DFT results

At the r2SCAN+U level, MgFeCrO4 in Imma shows a bulk modulus K of 180 GPa.
According to DFT (r2SCAN), the 237Np Mössbauer effect in Br6HgIn2Np in #146 has an isomer shift at Np nuclei (NpAl2 standard) of -1 mm/s.